Task: estimate the harmonic transition-state theory on RPBE//rev-vdW-DF2 result for the reaction Ni(cyclo[CCHCHCHCH])(Cp)* → Ni(Cp)* + cyclo[CCHCHCHCH]* on Ni(111) (remark: an adsorbate's ring lies on the surface, and has nearly left its metal; no saddle, and the path may rise further).
Answer: log10(k_f/s⁻¹) at 200 °C 0.1, log10(k_f/s⁻¹) at 300 °C 2.3 and log10(k_f/s⁻¹) at 400 °C 3.8

Task: estimate the harmonic transition-state theory on optB88-vdW//rev-vdW-DF2 result for the reaction Mo(PhMe)2* + O* → Mo(PhMe)* + cyclo[C(CH3)(O)CHCHCHCHCH]* on Mo(110) precovered with 9.1 O per nm² (slab cell with a surface area of 1.75 nm²) (remark: the same calculation in rev-vdW-DF2 missed its lab check on clean surfaces' barriers; includes a transfer of charge that depends on the cell, and is probably overstated; the path may rise further; only an estimate, as no saddle converged; may be too fast, as any rise to the separated fragments isn't counted).
Answer: log10 of the site-normalized forward rate constant in s⁻¹ at unit coverages, 200 °C -12.8, log10 of the site-normalized forward rate constant in s⁻¹ at unit coverages, 300 °C -8.5 and log10 of the site-normalized forward rate constant in s⁻¹ at unit coverages, 400 °C -5.4

Task: estimate the harmonic transition-state theory on r²SCAN+rVV10//rev-vdW-DF2 result for the reaction Ru(CH2CHCHCH2)(PhEt)* → Ru(CH2CHCHCH)(PhEt)* + H* on Ru(0001) precovered with 7.5 O per nm² (1.59 nm² cell, PhEt: ethylbenzene) (remark: the same calculation in rev-vdW-DF2 missed its lab check on clean surfaces' barriers; an adsorbate's ring lies on the surface, and has nearly left its metal; an adsorbed state may be short-lived; the barrier may be far too high, as the path may not begin at the reactant's lowest pose; may be too fast, as any rise to the separated fragments isn't counted).
Answer: log10(k_f/s⁻¹) at 200 °C 5.1, log10(k_f/s⁻¹) at 300 °C 6.5 and log10(k_f/s⁻¹) at 400 °C 7.4

Q: What does harmonic transition-state theory on r²SCAN+rVV10//rev-vdW-DF2 give for bond scission in Si3H8* giving SiH3SiHSiH3* + H* on Si-terminated tetragonal WSi2(112) after adsorption of an additional 9.6 Si atoms nm⁻² (slab cell with a surface area of 1.24 nm²) (remark: the same calculation in rev-vdW-DF2 missed its lab check on clean surfaces' barriers)?
A: The log10(k_f/s⁻¹) at 200 °C is 9.0, the log10(k_f/s⁻¹) at 300 °C is 9.4, the log10(k_f/s⁻¹) at 400 °C is 9.8 and the log10 of the probability of reaction per surface impingement from the gas at 300 °C is -1.1.

Task: estimate the harmonic transition-state theory on r²SCAN+rVV10//rev-vdW-DF2 result for the surface reaction Si3H8* + Br* → SiH3SiH2SiH2* + HBr* on ScSi(010) (setting c < a < b) with a mixed Sc/Si surface termination (remark: the same calculation in rev-vdW-DF2 missed its lab check on barriers; no saddle, and the path may rise further).
Answer: log10 of the site-normalized forward rate constant in s⁻¹ at unit coverages, 200 °C -18.9, log10 of the site-normalized forward rate constant in s⁻¹ at unit coverages, 300 °C -12.9 and log10 of the site-normalized forward rate constant in s⁻¹ at unit coverages, 400 °C -8.7

Q: What does harmonic transition-state theory on rev-vdW-DF2 give for the reaction Al(EtCp)I* → AlI* + (EtCp)* on Al-terminated Ni2Al3(10-11) (remark: this method missed its lab check on barriers; no saddle, as the path falls straight to the products)?
A: The log10(k_f/s⁻¹) at 200 °C is 10.6, the log10(k_f/s⁻¹) at 300 °C is 11.0, the log10(k_f/s⁻¹) at 400 °C is 11.2 and the log10(k_rev/s⁻¹) at 300 °C, per site at unit coverages is 6.5.

Q: What does harmonic transition-state theory on RPBE//rev-vdW-DF2 give for AlHI2(ads) → AlI2(ads) + H(ads) on Al/Cu-terminated η2-CuAl(001) in the b < c < a axis setting?
A: The log10(k_f/s⁻¹) at 200 °C is 5.9, the log10(k_f/s⁻¹) at 300 °C is 7.2, the log10(k_f/s⁻¹) at 400 °C is 8.2, the log10(k_rev/s⁻¹) at 300 °C, per site at unit coverages is 8.7 and the log10 of the probability of reaction per surface impingement from the gas at 300 °C is 0.0.

Q: What does harmonic transition-state theory on optB88-vdW//rev-vdW-DF2 give for the reaction Si2Cl6* → SiCl2SiCl3* + Cl* on Co/Si-terminated CoSi(100) precovered with 3.4 CO per nm² (1.17 nm² cell) (remark: the same calculation in rev-vdW-DF2 missed its lab check on clean surfaces' barriers; may be too fast, as any rise to the separated fragments isn't counted)?
A: The log10(k_f/s⁻¹) at 200 °C is 11.6, the log10(k_f/s⁻¹) at 300 °C is 11.8 and the log10(k_f/s⁻¹) at 400 °C is 11.9.

Q: What does harmonic transition-state theory on RPBE//rev-vdW-DF2 give for the reaction Al(C2H5)2(Cp)* → Al(C2H5)(Cp)* + C2H5* on Al/Ru-terminated RuAl(110) (remark: an adsorbate's ring lies on the surface, and has nearly left its metal)?
A: The log10(k_f/s⁻¹) at 200 °C is 13.0, the log10(k_f/s⁻¹) at 300 °C is 13.1, the log10(k_f/s⁻¹) at 400 °C is 13.1 and the log10(k_rev/s⁻¹) at 300 °C, per site at unit coverages is 9.2.

Task: estimate the harmonic transition-state theory on rev-vdW-DF2 result for *MoCl4 + *SiH3 → *MoCl3 + *SiH3Cl on Si-terminated Mo5Si3(110) (remark: this method missed its lab check on barriers; a bond is so stretched that an adsorbate may be little more than its pieces; the barrier may be far too high, as the path may not begin at the reactant's lowest pose; the path may not begin at the reactant's pose).
Answer: log10 of the site-normalized forward rate constant in s⁻¹ at unit coverages, 200 °C -1.2, log10 of the site-normalized forward rate constant in s⁻¹ at unit coverages, 300 °C 1.3 and log10 of the site-normalized forward rate constant in s⁻¹ at unit coverages, 400 °C 3.1

Q: What does harmonic transition-state theory on optB88-vdW//rev-vdW-DF2 give for the reaction AlH(CH3)2* → AlH(CH3)* + CH3* on Al/Co-terminated CoAl(110) precovered with 6.6 CO per nm² (slab cell with a surface area of 0.91 nm²) (remark: the same calculation in rev-vdW-DF2 missed its lab check on clean surfaces' barriers; the layer rearranges into a higher form than its reference, and a lower one may exist)?
A: The log10(k_f/s⁻¹) at 200 °C is 3.4, the log10(k_f/s⁻¹) at 300 °C is 4.9, the log10(k_f/s⁻¹) at 400 °C is 5.9, the log10(k_rev/s⁻¹) at 300 °C, per site at unit coverages is 3.3 and the log10 of the reactive sticking coefficient at 300 °C, neglecting site blocking by the layer is 0.0.

Q: What does harmonic transition-state theory on r²SCAN+rVV10//rev-vdW-DF2 give for Ni(iPr-amd)2* → Ni(CH3CH(CH3)NC(CH3)NC(CH3)CH3)(iPr-amd)* + H* on Al/Ni-terminated NiAl(110) precovered with 3.0 C2H5 per nm² (1.64 nm² cell, iPr-amd: N,N'-diisopropylacetamidinate) (remark: the same calculation in rev-vdW-DF2 missed its lab check on clean surfaces' barriers; may be too fast, as any rise to the separated fragments isn't counted)?
A: The log10(k_f/s⁻¹) at 200 °C is 3.6, the log10(k_f/s⁻¹) at 300 °C is 5.6, the log10(k_f/s⁻¹) at 400 °C is 7.1 and the log10 of the reactive sticking coefficient at 300 °C, neglecting site blocking by the layer is -5.3.

Task: estimate the harmonic transition-state theory on r²SCAN+rVV10//rev-vdW-DF2 result for the surface reaction CHCHCO_ads → C2H2_ads + CO_ads over Ir(100) (remark: the same calculation in rev-vdW-DF2 missed its lab check on barriers).
Answer: log10(k_f/s⁻¹) at 200 °C 12.5, log10(k_f/s⁻¹) at 300 °C 12.6, log10(k_f/s⁻¹) at 400 °C 12.6 and log10(k_rev/s⁻¹) at 300 °C, per site at unit coverages -2.2

Task: estimate the harmonic transition-state theory on r²SCAN+rVV10//rev-vdW-DF2 result for the reaction Si2Cl6* → 2 SiCl3* on Si-terminated PtSi(011) (axes b < a < c) precovered with 3.8 PF3 per nm² (slab cell with a surface area of 1.58 nm²) (remark: the same calculation in rev-vdW-DF2 missed its lab check on clean surfaces' barriers; the layer has a lower arrangement that the search missed; the surface itself rearranges; only an estimate, as no saddle converged; may be too fast, as any rise to the separated fragments isn't counted).
Answer: log10(k_f/s⁻¹) at 200 °C 1.2, log10(k_f/s⁻¹) at 300 °C 3.0, log10(k_f/s⁻¹) at 400 °C 4.2 and log10 of the reactive sticking coefficient at 300 °C, neglecting site blocking by the layer -9.5

Task: estimate the harmonic transition-state theory on optB88-vdW//rev-vdW-DF2 result for the reaction Mo(CO)3* → Mo(CO)2* + CO* on Mo/Si-terminated tetragonal MoSi2(110) (remark: the same calculation in rev-vdW-DF2 missed its lab check on barriers; no saddle, and the path may rise further).
Answer: log10(k_f/s⁻¹) at 200 °C 8.0, log10(k_f/s⁻¹) at 300 °C 9.1, log10(k_f/s⁻¹) at 400 °C 9.8 and log10(k_rev/s⁻¹) at 300 °C, per site at unit coverages 3.8

Task: estimate the harmonic transition-state theory on r²SCAN+rVV10//rev-vdW-DF2 result for the reaction Ti(CH3)2(Cp)* → Ti(CH3)2* + (Cp)* on Si-terminated TiSi(210) (axes b < c < a) (remark: the same calculation in rev-vdW-DF2 missed its lab check on barriers; DFT didn't follow the whole path).
Answer: log10(k_f/s⁻¹) at 200 °C 0.3, log10(k_f/s⁻¹) at 300 °C 2.8, log10(k_f/s⁻¹) at 400 °C 4.5 and log10(k_rev/s⁻¹) at 300 °C, per site at unit coverages 6.8

Task: estimate the harmonic transition-state theory on r²SCAN+rVV10//rev-vdW-DF2 result for the reaction N2O* → N2* + O* on Rh(111) precovered with 6.0 Cl per nm² (1.01 nm² cell) (remark: the same calculation in rev-vdW-DF2 missed its lab check on clean surfaces' barriers; the slab's lower magnetic state isn't used).
Answer: log10(k_f/s⁻¹) at 200 °C 6.8, log10(k_f/s⁻¹) at 300 °C 7.7, log10(k_f/s⁻¹) at 400 °C 8.4, log10(k_rev/s⁻¹) at 300 °C, per site at unit coverages -11.2 and log10 of the reactive sticking coefficient at 300 °C, neglecting site blocking by the layer -2.2

Q: What does harmonic transition-state theory on rev-vdW-DF2 give for the reaction Zr(MeCp)2* → Zr(MeCp)* + (MeCp)* on Si-terminated ZrSi2(021) (axes c < a < b) (remark: this method missed its lab check on barriers; DFT didn't follow the whole path)?
A: The log10(k_f/s⁻¹) at 200 °C is 1.1, the log10(k_f/s⁻¹) at 300 °C is 3.2, the log10(k_f/s⁻¹) at 400 °C is 4.7 and the log10(k_rev/s⁻¹) at 300 °C, per site at unit coverages is -0.1.

Q: What does harmonic transition-state theory on RPBE//rev-vdW-DF2 give for the reaction Al(CH3CH(CH2)CH3)(MeCp)* → Al(MeCp)* + CH3CH(CH2)CH3* on Al-terminated D023-ZrAl3(110) (remark: the saddle has no imaginary mode on a rigid slab)?
A: The log10(k_f/s⁻¹) at 200 °C is 9.5, the log10(k_f/s⁻¹) at 300 °C is 9.9, the log10(k_f/s⁻¹) at 400 °C is 10.2 and the log10(k_rev/s⁻¹) at 300 °C, per site at unit coverages is 5.9.

Task: estimate the harmonic transition-state theory on optB88-vdW//rev-vdW-DF2 result for the reaction Co(tmeda)Cl2* → Co(CH3N(CH3)CH2CHN(CH3)CH3)Cl2* + H* on Si-terminated CoSi2(111) precovered with 6.1 Co per nm² (1.49 nm² cell, tmeda: tetramethylethylenediamine) (remark: the same calculation in rev-vdW-DF2 missed its lab check on clean surfaces' barriers; an adsorbed state may be short-lived; the barrier may be too high, as the path starts above the reactants' lowest state; may be too fast, as any rise to the separated fragments isn't counted).
Answer: log10(k_f/s⁻¹) at 200 °C -1.4, log10(k_f/s⁻¹) at 300 °C 0.9 and log10(k_f/s⁻¹) at 400 °C 2.5

Q: What does harmonic transition-state theory on optB88-vdW//rev-vdW-DF2 give for the reaction Hf(cyclo[CCHCHCHCH])(N(CH3)2)3* → Hf(N(CH3)2)3* + cyclo[CCHCHCHCH]* on Hf/N-terminated HfN(100) (remark: the same calculation in rev-vdW-DF2 missed its lab check on barriers; an adsorbate's ring lies on the surface, and has nearly left its metal; no saddle was found on the path)?
A: The log10(k_f/s⁻¹) at 200 °C is 7.0, the log10(k_f/s⁻¹) at 300 °C is 8.2 and the log10(k_f/s⁻¹) at 400 °C is 9.1.

Task: estimate the harmonic transition-state theory on r²SCAN+rVV10//rev-vdW-DF2 result for the reaction H2* → 2 H* on Al-terminated Al3Ta(110) precovered with 8.6 CH3 per nm² (slab cell with a surface area of 1.4 nm²) (remark: the same calculation in rev-vdW-DF2 missed its lab check on clean surfaces' barriers; the layer has a lower arrangement that the search missed; the saddle is mainly another motion than the bond's breaking).
Answer: log10(k_f/s⁻¹) at 200 °C 3.2, log10(k_f/s⁻¹) at 300 °C 4.4, log10(k_f/s⁻¹) at 400 °C 5.3 and log10 of the reactive sticking coefficient at 300 °C, neglecting site blocking by the layer -7.4

Q: What does harmonic transition-state theory on rev-vdW-DF2 give for AlCl2I(ads) → AlCl2(ads) + I(ads) on Al/Cu-terminated θ-CuAl2(101) (remark: this method missed its lab check on barriers)?
A: The log10(k_f/s⁻¹) at 200 °C is 11.2, the log10(k_f/s⁻¹) at 300 °C is 11.4, the log10(k_f/s⁻¹) at 400 °C is 11.6, the log10(k_rev/s⁻¹) at 300 °C, per site at unit coverages is 10.0 and the log10 of the probability of reaction per surface impingement from the gas at 300 °C is 0.0.

Q: What does harmonic transition-state theory on rev-vdW-DF2 give for the reaction Ni(CH3N(CH3)CH2C(CH3)O)(dmap)* → Ni(dmap)* + CH3N(CH3)CH2C(CH3)O* on Ni/Si-terminated NiSi(010) (axes b < a < c) (dmap: 1-dimethylamino-2-propoxide) (remark: this method missed its lab check on barriers; the saddle has no imaginary mode on a rigid slab; the surface itself rearranges; an earlier saddle may be higher)?
A: The log10(k_f/s⁻¹) at 200 °C is 9.9, the log10(k_f/s⁻¹) at 300 °C is 10.6, the log10(k_f/s⁻¹) at 400 °C is 11.1 and the log10(k_rev/s⁻¹) at 300 °C, per site at unit coverages is -7.7.

Q: What does harmonic transition-state theory on rev-vdW-DF2 give for the reaction Ta((CH3)3CN)(N(CH3)2)3* → Ta(N(CH3)2)3* + (CH3)3CN* on N-terminated ε-TaN(10-11) (remark: this method missed its lab check on barriers; a much lower path may exist)?
A: The log10(k_f/s⁻¹) at 200 °C is 1.1, the log10(k_f/s⁻¹) at 300 °C is 3.2, the log10(k_f/s⁻¹) at 400 °C is 4.7, the log10(k_rev/s⁻¹) at 300 °C, per site at unit coverages is -11.5 and the log10 of the probability of reaction per surface impingement from the gas at 300 °C is 0.0.

Task: estimate the harmonic transition-state theory on rev-vdW-DF2 result for AlH2Br* → AlH2* + Br* on W(110) (remark: this method missed its lab check on barriers).
Answer: log10(k_f/s⁻¹) at 200 °C 8.9, log10(k_f/s⁻¹) at 300 °C 9.6, log10(k_f/s⁻¹) at 400 °C 10.1, log10(k_rev/s⁻¹) at 300 °C, per site at unit coverages 7.9 and log10 of the probability of reaction per surface impingement from the gas at 300 °C 0.0

Q: What does harmonic transition-state theory on r²SCAN+rVV10//rev-vdW-DF2 give for the reaction Al(EtCp)Cl2* → AlCl2* + (EtCp)* on Al/Ir-terminated IrAl(110) (remark: the same calculation in rev-vdW-DF2 missed its lab check on barriers; an adsorbate's ring lies on the surface, and has nearly left its metal)?
A: The log10(k_f/s⁻¹) at 200 °C is 5.9, the log10(k_f/s⁻¹) at 300 °C is 7.3 and the log10(k_f/s⁻¹) at 400 °C is 8.3.

Task: estimate the harmonic transition-state theory on r²SCAN+rVV10//rev-vdW-DF2 result for MeCp–SiCl3 bond breaking, cyclo[C(CH3)(SiCl3)CHCHCHCH]* → (MeCp)* + SiCl3*, on Si-terminated HfSi (210) (lattice parameters b < c < a) (remark: the same calculation in rev-vdW-DF2 missed its lab check on barriers).
Answer: log10(k_f/s⁻¹) at 200 °C 2.1, log10(k_f/s⁻¹) at 300 °C 4.1, log10(k_f/s⁻¹) at 400 °C 5.5, log10(k_rev/s⁻¹) at 300 °C, per site at unit coverages -15.6 and log10 of the probability of reaction per surface impingement from the gas at 300 °C -3.8

Task: estimate the harmonic transition-state theory on optB88-vdW//rev-vdW-DF2 result for the reaction Ti(C6H6)2(NH3)* → Ti(C6H6)(NH3)* + C6H6* on N/Ti-terminated TiN(100) (remark: the same calculation in rev-vdW-DF2 missed its lab check on barriers; the path may rise further; only an estimate, as no saddle converged).
Answer: log10(k_f/s⁻¹) at 200 °C 4.1, log10(k_f/s⁻¹) at 300 °C 5.5, log10(k_f/s⁻¹) at 400 °C 6.6 and log10(k_rev/s⁻¹) at 300 °C, per site at unit coverages -2.5

Q: What does harmonic transition-state theory on optB88-vdW//rev-vdW-DF2 give for the reaction Ti(C2H5)CpCl2* → TiCpCl2* + C2H5* on Al-terminated Al3Ti(110) (remark: the same calculation in rev-vdW-DF2 missed its lab check on barriers; a bond is so stretched that an adsorbate may be little more than its pieces; no saddle was found on the path)?
A: The log10(k_f/s⁻¹) at 200 °C is 9.7, the log10(k_f/s⁻¹) at 300 °C is 10.5 and the log10(k_f/s⁻¹) at 400 °C is 11.1.

Q: What does harmonic transition-state theory on r²SCAN+rVV10//rev-vdW-DF2 give for the reaction RhCl3* → RhCl2* + Cl* on Si-terminated MnP-type RhSi(011) (axes b < a < c) precovered with 7.6 Cl per nm² (slab cell with a surface area of 1.58 nm²) (remark: the same calculation in rev-vdW-DF2 missed its lab check on clean surfaces' barriers; the layer rearranges into a higher form than its reference, and a lower one may exist; an adsorbed state may be short-lived; may be too fast, as any rise to the separated fragments isn't counted)?
A: The log10(k_f/s⁻¹) at 200 °C is 10.7, the log10(k_f/s⁻¹) at 300 °C is 11.1 and the log10(k_f/s⁻¹) at 400 °C is 11.3.

Q: What does harmonic transition-state theory on rev-vdW-DF2 give for the elementary step Mo(HBr)(NH)Br3* → Mo(NH)Br3* + HBr* on the Mo/N termination of β-Mo2N(001) (remark: this method missed its lab check on barriers)?
A: The log10(k_f/s⁻¹) at 200 °C is 4.5, the log10(k_f/s⁻¹) at 300 °C is 6.0 and the log10(k_f/s⁻¹) at 400 °C is 7.1.